Computed values

With SevenNet-l3i5 (machine-learned potential), we obtain for CaAu₂ZrSn₂ in #160 a Voigt–Reuss–Hill shear modulus of 19.54 GPa, a polycrystalline Young's modulus (Hill) of 53.40 GPa, a C11 of 105.4 GPa, a C12 of 63.64 GPa, a C13 of 51.79 GPa and a C33 of 73.10 GPa.
Calculations on GeHf₂N₄ in #122 with PET-MAD-S 1.6 (machine-learned potential) yield a Voigt–Reuss–Hill shear modulus of 99.88 GPa, a polycrystalline Young's modulus (Hill) of 252.9 GPa, a C11 of 300.5 GPa, a C12 of 148.2 GPa, a C13 of 100.1 GPa and a C33 of 323.8 GPa.
Calculations on rock-salt InN (with the lattice vectors of ZrN) with AM05 yield a Voigt–Reuss–Hill shear modulus of 123.2 GPa, a polycrystalline Young's modulus (Hill) of 315.2 GPa, a C11 of 390.3 GPa, a C12 of 161.8 GPa and a C44 of 129.6 GPa.
With DFT-PBE, we obtain for wurtzite SiGe in P63mc a Voigt–Reuss–Hill shear modulus of 55.75 GPa, a polycrystalline Young's modulus (Hill) of 133.7 GPa, a C11 of 157.6 GPa, a C12 of 39.04 GPa and a C13 of 23.25 GPa.
With SevenNet-0 (machine-learned potential), we obtain for Sc₂YN₃ in #164 a Voigt–Reuss–Hill shear modulus of 102.6 GPa, a polycrystalline Young's modulus (Hill) of 260.8 GPa, a C11 of 325.1 GPa, a C12 of 126.8 GPa, a C13 of 119.4 GPa and a C33 of 327.6 GPa.
Calculations on Zn₂HgSeTe₂ in #156 with Stillinger-Weber (force field) yield a Voigt–Reuss–Hill shear modulus of 19.39 GPa, a polycrystalline Young's modulus (Hill) of 51.98 GPa, a C11 of 77.91 GPa, a C12 of 40.63 GPa, a C13 of 40.21 GPa and a C33 of 90.88 GPa.
With AM05, we obtain for CuAu-ordered InGaSb₂ (remark: doubtful: the k-mesh, or the interpolation on it, may be too coarse) a Voigt–Reuss–Hill shear modulus of 23.16 GPa, a polycrystalline Young's modulus (Hill) of 59.11 GPa, a C11 of 75.48 GPa, a C12 of 23.93 GPa, a polycrystalline Poisson's ratio ν (Hill average) of 0.276 and a Vickers hardness (empirical model) of 3.497 GPa.
With SevenNet-l3i5 (machine-learned potential), we obtain for Cd₄Se₃Te in #156 a Voigt–Reuss–Hill shear modulus of 12.32 GPa, a polycrystalline Young's modulus (Hill) of 33.53 GPa, a C11 of 56.94 GPa, a C12 of 34.87 GPa, a C13 of 27.89 GPa and a C33 of 66.72 GPa.
With PET-OMat-S+D3(BJ) (machine-learned potential), we obtain for InGa₃S₄ in #156 a Voigt–Reuss–Hill shear modulus of 21.22 GPa, a polycrystalline Young's modulus (Hill) of 52.24 GPa, a C11 of 97.51 GPa, a C12 of 25.45 GPa, a C13 of 9.10 GPa and a C33 of 40.76 GPa.
With rigid-ion Morse (force field), we obtain for TiSiO₄ in #82 a Voigt–Reuss–Hill shear modulus of 34.39 GPa, a polycrystalline Young's modulus (Hill) of 93.32 GPa, a polycrystalline Poisson's ratio ν (Hill average) of 0.357, a longitudinal sound velocity vl (polycrystalline) of 8.935 km/s, a transverse sound velocity vt of the polycrystalline aggregate of 4.215 km/s and a ΘD (elastic) of 520.2 K.
With PET-OMat-S (machine-learned potential), we obtain for Sn3Si5 in Pmm2 a Voigt–Reuss–Hill shear modulus of 34.40 GPa, a polycrystalline Young's modulus (Hill) of 86.57 GPa, a polycrystalline Poisson's ratio ν (Hill average) of 0.258, a Vickers hardness (empirical model) of 5.194 GPa, a longitudinal sound velocity vl (polycrystalline) of 5.126 km/s and a transverse sound velocity vt of the polycrystalline aggregate of 2.927 km/s.
With SevenNet-l3i5 (machine-learned potential), we obtain for CaCu₂ZrSn₂ in #160 a Voigt–Reuss–Hill shear modulus of 29.58 GPa, a polycrystalline Young's modulus (Hill) of 77.32 GPa, a C11 of 108.9 GPa, a C12 of 51.58 GPa, a C13 of 48.72 GPa and a C33 of 88.86 GPa.